Computed values

PBEsol ΔSCF on r2SCAN+rVV10 geometries run on Ir(111), with a quarter layer of O in fcc hollows (2×2), C atom (bonded to H and 2 C, and to Ir of the surface) of intact adsorbed acetylacetone (enol), coverage 0.98 per nm² (remark: its lab check passed, but had no case like this; a bond of the surface opens) finished: C 1s core-level binding energy relative to EF (calibrated against one experimental peak) = 283.56 eV
DFT (r2SCAN) run on alpha-alumina, C substitutional on Al, charge +3, C1 but nearly C3 symmetry, atom: the defect's C, with 3 O as neighbours finished: on-site force constant along the stiffest axis (all other atoms fixed) = 67.1 eV/Å², second-largest eigenvalue of the single-atom Hessian (all other atoms frozen) = 65.1 eV/Å², smallest eigenvalue of the on-site force-constant matrix with all other atoms held fixed = 23.7 eV/Å²
r2SCAN + Boltzmann transport with a constant mean free path run on HfGa2 in I41/amd, r2SCAN structure (remark: this method missed its lab check; the bands' parts of the mean Hall coefficient nearly cancel, so unequal scattering could change even its sign) finished: apparent carrier conc. n_Hall at 295 K (from magnitude of avg. RH) = 5.34 ×10²² cm⁻³, carrier Hall mobility normalised to a mean free path of 1 nm at 295 K = 0.648 cm²/(V s)
DFT-PBEsol run on ZrO2 in the monoclinic P21/c phase, polar-phase (011) in-plane lattice, ε∥ = 0%, this phase in its lowest-energy epitaxial orientation (remark: not checked against measurements) finished: εr^S (static, mean) = 25.7, static permittivity normal to the film (at fixed strain, with its long axis at about 45° to the film's normal, its twofold axis in the film's plane and the normal within its acute angle) = 22.2, average high-frequency dielectric constant ε∞ = 5.32, lowest principal clamped static permittivity ε^S = 18.5, middle eigenvalue of the static dielectric tensor at fixed strain = 27.5, largest principal static dielectric constant at fixed strain = 31.0
DFT (r2SCAN) run on low-density non-crystalline InGaZnO4 (mass density 4.75 g/cm³), O atom (bonded to 3 In and 1 Zn at 2.07 to 2.45 Å), quenched, defect-free, sample ID 8 (remark: such values missed their lab check; a learned potential made the glass) finished: ¹⁷O QCC (C_Q) = 2.63 MHz, EFG tensor asymmetry = 0.51
PBEsol (partly with r2SCAN force constants) + T-matrix and Boltzmann transport run on zinc-blende GaP in F-43m, Si on P's site, charge -1, no free-carrier scattering (remark: the same calculation in r2SCAN missed its lab check on dopants that give free carriers; the defect's scattering is probably a little low) finished: phonon thermal conductivity at 300 K and a defect density of 1 × 10¹⁷ cm⁻³ = 96.9 W m-1 K-1, κph (T = 300 K, n_def = 1 × 10¹⁸ cm⁻³) = 96.7 W m-1 K-1, kL (300 K, defect conc. 1e19 cm⁻³) = 94.5 W m-1 K-1, lattice thermal conductivity κL (300 K, 1e20 defects/cm³) = 80.0 W m-1 K-1, κ_lat(300 K) at a defect concentration of 1×10²¹ cm⁻³ = 45.5 W m-1 K-1
r2SCAN (VASP) run on Ag in Fm-3m, S on Ag's site at the intrinsic stacking fault on (111) (remark: not checked against measurements) finished: ΔE_seg (site adjacent to the fault plane, nearest position, negative = segregation favored) = -0.057 eV
r2SCAN+rVV10 run on OH-terminated α-cristobalite SiO2(101) with 4.9 single Si-OH groups per nm², band of the antisymmetric C-H stretch of CH3 bonded to N (the lower in wavenumber of 2 such; 2 modes per cell) at the reacting site after the step O-H* + SiMe2(NMe2)2 → O-SiMe2(NMe2)* + HNMe2, supercell cross-section 1.6 nm² (remark: such values missed their lab check in r2SCAN+rVV10; the product may have lower forms) finished: harmonic wavenumber of the lowest mode in the band = 3042 cm-1, ω_harm (highest mode of the band) = 3048 cm-1
ωB97M-V/SMD//B3LYP-D4 run on H3PO4-assisted Si(NHSiH3)2(NH2)-NHSiH3 + H2O reaction (aqueous Si–N cleavage, silicon nitride cluster model), 1 M etchant, 3 more waters treated explicitly, associative channel (remark: this method missed its lab check; probably overstates the barrier, as another protonated group would leave first; another path, with a much lower barrier, may be taken instead; ωB97M-V's Si-N barriers are far below those from measured etch rates) finished: ΔG‡ at 25 °C (maximum rise in G from the reactants or any prior on- or off-path minimum) = 52.1 kJ mol⁻¹, log10(k_Eyring/s⁻¹) per bond at 25 °C with 1 mol/L etchant = 3.7, common logarithm of the per-bond second-order rate constant k2 in L mol⁻¹ s⁻¹ (Eyring theory, 25 °C, infinite dilution) = 7.1
HSE06 (relaxed in HSE06) run on molecular O2 at an interstitial site in a-In-Zn-O (In:Zn atomic ratio 1:1), at a site beside a void where it rests at charge 0 as a triplet O2 molecule, with O bonded to In at 2.60 Å, and O bonded to Zn at 2.29 Å, Zn at 2.40 Å (remark: a learned potential made the glass; not checked against measurements, and a related check on crystals missed; one site in one model) finished: (2-/0) transition level below the conduction band = 0.46 eV
r2SCAN-D4//ωB97X-D3(BJ) run on gaseous ZrMeF3, name: trifluoro(methyl)zirconium (remark: not checked against measurements) finished: vertical ionization potential = 10.45 eV, first adiabatic ionization energy = 9.53 eV, adiabatic EA = 0.37 eV, vertical detachment energy (VDE) of the anion = 1.39 eV
r2SCAN + Boltzmann transport with a constant mean free path run on Sr4Bi3 intermetallic in I-43d, r2SCAN-relaxed structure (remark: this method missed its lab check; without dispersion, so weakly bound layers or chains may lie too far apart) finished: apparent carrier conc. n_Hall at 295 K (from magnitude of avg. RH) = 0.384 ×10²² cm⁻³, carrier Hall mobility normalised to a mean free path of 1 nm at 295 K = 3.98 cm²/(V s)
transition-state theory on r2SCAN+rVV10 (no better than guessing on published processes) run on clean Cu(111) vs. amorphous SiO2 with 4.1 OH/nm², initial uptake of (cyclopentadienyl)tris(dimethylamido)hafnium after the inhibitor 1-octanethiol (100 Pa; a layer with a one-molecule gap in each cell wherever it stays), precursor pressure of 10 Pa (remark: this method missed its lab check on sticking probabilities; first steps on ideal surfaces, not a film's selectivity; one patch of a glass that a learned potential made; the slab has a lower form; this approach missed its lab check on selectivity; uptake on Cu(111) is rough) finished: log10 of the Cu(111)/SiO2 uptake rate ratio at 150 °C = -69.9, log10 of the Cu(111)/SiO2 uptake rate ratio at 250 °C = -57.8
optB88-vdW//rev-vdW-DF2 run on CNH on the Si-terminated IrSi(011) surface (axes b < a < c) (remark: the same calculation in rev-vdW-DF2 missed its lab check) finished: formation energy relative to CH4(g), NH3(g) and H2(g) = 1.64 eV
r2SCAN+rVV10 run on isolated Pt adatom on Ti(0001) (remark: this method missed its lab check on barriers) finished: minimum activation energy for surface diffusion by hopping = 0.186 eV
DFT (r2SCAN) run on monolayer CuInP2S6 in the CuInP2S6-type structure, paraelectric structure with the lattice parameters of the polar phase, at a biaxial strain of +4% (remark: not checked against measurements) finished: energy relative to the polar phase = 434.92 meV per 10-atom cell
r2SCAN+rVV10//rev-vdW-DF2 run on C2H2* → 2 CH* on Al/Co-terminated CoAl(110) (remark: the same calculation in rev-vdW-DF2 missed its lab check; the slab's lower magnetic state isn't used) finished: transition-state energy relative to the adsorbed reactant = 1.71 eV, ETS relative to the gas-phase reactant = -1.77 eV
LC-ωPBE-D3(BJ)/SMD//B3LYP-D4 run on F⁻-induced Si–C bond scission in Si(OH)3–CH3 (low-k SiCOH cluster model) in aqueous solution, 1 M etchant, 3 more waters treated explicitly, associative channel (remark: this method missed its lab check) finished: Gibbs energy change ΔG for forming the prereaction complex from the separated reactants at 25 °C = 10.2 kJ mol⁻¹, G(TS1) − G(separated reactants) for Si–F formation at 25 °C = 64.9 kJ mol⁻¹, G_rel of the intermediate (adduct, 25 °C, separated reactants as reference) = 59.0 kJ mol⁻¹, ΔG_TS2 relative to the free reactants (Si-C breaking with H transfer, T = 25 °C) = 173.5 kJ mol⁻¹, product-complex free energy at 25 °C, referenced to the free reactants = -51.0 kJ mol⁻¹
PBE0-D3(BJ)//ωB97X-D3(BJ) run on the gas-phase dissociative ionization e⁻ + Ir(EtCp)(CO) → Ir(CO)⁺ + EtCp + 2 e⁻ (remark: not checked against measurements; a ground state's spin is unsure) finished: thermochemical threshold at 0 K = 11.81 eV
r2SCAN+rVV10 run on monoclinic (P21/c) ZrO2 with Mg on 3.12% of the cation sites and compensating vacancies on 1.56% of the O sites, clamped to the polar phase's (001) plane at 0% biaxial strain, in its own lowest orientation, one quasi-random Zr31MgO63 cell (remark: not checked against measurements) finished: εr^S (static, mean) = 19.3, static permittivity normal to the film at fixed strain, with its long axis along the film's normal and its twofold axis in the film's plane = 16.3, average high-frequency dielectric constant ε∞ = 4.83, lowest principal clamped static permittivity ε^S = 16.0, middle eigenvalue of the static dielectric tensor at fixed strain = 20.7, largest principal static dielectric constant at fixed strain = 21.1
DFT (LDA) run on 5-layer stack of BN in Ab Bc Ab Bc Ab stacking, stacking order: bottom → top, anions: uppercase (remark: not checked against measurements) finished: interlayer gap d between layers 1 and 2 from the bottom, measured between facing atomic planes = 3.226 Å, interlayer gap d between layers 2 and 3 from the bottom, measured between facing atomic planes = 3.228 Å, interlayer gap d between layers 3 and 4 from the bottom, measured between facing atomic planes = 3.228 Å, interlayer gap d between layers 4 and 5 from the bottom, measured between facing atomic planes = 3.226 Å
scalar-relativistic r2SCAN run on neutral Br atom interacting with a neutral Os atom in vacuum, lowest-energy state found, μ > 0 for Os(δ+) polarity finished: dipole moment at a separation of 0.8 Å = -1.95 D, dipole moment at a separation of 0.9 Å = -1.09 D, dipole moment at a separation of 1 Å = -1.78 D, dipole moment at a separation of 1.1 Å = -1.51 D, dipole moment at a separation of 1.2 Å = -0.92 D, dipole moment at a separation of 1.3 Å = -0.55 D
rev-vdW-DF2//r2SCAN+rVV10 run on amorphous Si3N4 film surface with NH2 and NH site densities of 4.3 and 4.3 nm⁻², respectively, reaction N-H* + GeCl4 → N-GeCl3* + HCl, simulation cell cross-section 1.16 nm² (remark: r2SCAN+rVV10 missed its lab check on barriers; includes a surface proton's move; its edge-sharing tetrahedra may be unusually reactive; one patch of a glass that a learned potential made; the slab has a lower form) finished: ΔE‡ (from the adsorbed state) = 0.75 eV
PBEsol on HSE06 geometries run on HfO2/InAs(001) stack (In-terminated substrate), model's 4 O atoms bonded to two Hf in the amorphous HfO2 in a stack (remark: atoms' shifts narrowly missed their lab check; one small model of the interface) finished: mean initial-state O 1s BE shift vs. the mean line inside the a-HfO2 = -0.47 eV, minimum O 1s binding-energy shift in the initial-state approximation, referenced to the mean line inside the amorphous HfO2 layer = -0.65 eV, maximum initial-state O 1s core-level shift relative to the mean line inside the amorphous HfO2 = -0.32 eV
rev-vdW-DF2 run on (111) face of rhodium with one bromine atom incorporated substitutionally in its first atomic layer, relaxed Br position: off-site (remark: this method missed its lab check on pure metals; metastable, as the impurity lies lower away from the site) finished: reaction energy for substituting Br for Rh, consuming HBr(g) and yielding ½ H2(g) and Rh(s) = -0.37 eV, E_seg (vs. equivalent site 4.3 Å deep, negative when this site is preferred) = -3.47 eV
HSE06 (relaxed in HSE06) run on interstitial O in amorphous In-Ga-Zn oxide (In:Ga:Zn = 2:3:1), at a site where it rests at charge 0 as a peroxide ion, with O bonded to Ga at 1.89 Å, In at 2.37 Å, and O bonded to Ga at 1.94 Å, In at 2.20 Å (remark: a learned potential made the glass; not checked against measurements, and a related check on crystals missed; one site in one model) finished: (1-/0) acceptor level below the conduction band = 0.48 eV, (2-/1-) double acceptor level below the conduction band = 1.29 eV, (2-/0) transition level above the valence band = 1.68 eV, (1-/0) acceptor level above the valence band = 2.09 eV, (2-/1-) double acceptor level above the valence band = 1.28 eV
DFT (r2SCAN) run on W4N (amorphous), nonmagnetic calculation, bond cutoff 0.45 Å above the sum of the covalent radii (remark: a learned potential made the glass) finished: average N–W bond length = 2.12 Å, mean d(W-W) = 2.96 Å
hybrid DFT (HSE06) run on Ta_Mo–H_ad complex in free-standing monolayer 2H-MoTe2 (remark: a charge is only barely stable) finished: thermodynamically stable charge state with the Fermi level at mid-gap = 0.00 e, maximum stable defect charge q_max = 0.00 e, minimum stable defect charge q_min = -1 e
DFT (r2SCAN) run on a random diamond-cubic Ge0.917Sn0.083 alloy finished: average Bader charge of Ge = -0.03 e, average Bader charge of Sn = 0.31 e
PBEsol ΔSCF on r2SCAN+rVV10 geometries run on bare W(110) surface, Ge atom (in GeH; bonded to H, and to 4 W of the surface) of reacted GeH4 (split into GeH (on W) and 3 × H (on W)), coverage = 0.88/nm2 (remark: not checked against measurements; a 3p hole stands in for the 3d one; other products may be lower) finished: shift in Ge 3d5/2 core ionisation energy (binding energy plus adsorbate-free surface work function) relative to germanium attached to 4 H in GeH4 gas = -3.27 eV
ωB97M-V//ωB97X-D3(BJ) run on gaseous IrOF3, name: trifluorooxoiridium (remark: not checked against measurements; a ground state's spin is unsure; spin-contaminated) finished: vertical detachment energy (VDE) of the anion = 4.72 eV
DFT (r2SCAN) run on amorphous mixed oxide of indium, gallium and zinc in the atomic proportions 4:2:3, O atom (bonded to 1 In, 1 Ga and 1 Zn at 1.80 to 2.05 Å), quenched, defect-free, sample ID 5 (remark: such values missed their lab check; a learned potential made the glass) finished: ¹⁷O QCC (C_Q) = 3.42 MHz, EFG tensor asymmetry = 0.82